Calculated properties

TaMoSTe3 in P3m1 (+1.5% shear strain between [1-100] and [0001]) was studied in rev-vdW-DF2, where its mean distance to the nearest neighbour equals 2.657 Å, its shortest distance from S to its first shell of neighbours equals 2.476 Å and its longest distance from S to its first shell of neighbours equals 2.483 Å.

MgGeSi₂O₇ in C2 (lattice parameters set to MgSnSi₂O₇ values) was studied in DFT (PBE), where its mean distance to the nearest neighbour equals 1.733 Å and its mean distance from the Ge site to its 6 nearest neighbours equals 1.993 Å.

Within DFT (r2SCAN), Al8AsPSb6 in Amm2 (+5.4% shear strain between [001] and [100]) is found to have a mean distance to the nearest neighbour of 2.538 Å, a shortest distance from P to its first shell of neighbours of 2.389 Å and a longest distance from P to its first shell of neighbours of 2.458 Å.

Within rev-vdW-DF2, ordered GeS₀.₂₅Se₀.₅Te₀.₂₅ in Pm (-2.25% uniaxial deformation along [010], cell otherwise fixed) is found to have a mean distance to the nearest neighbour of 2.559 Å, a shortest distance from S to its first shell of neighbours of 2.442 Å and a longest distance from S to its first shell of neighbours of 2.502 Å.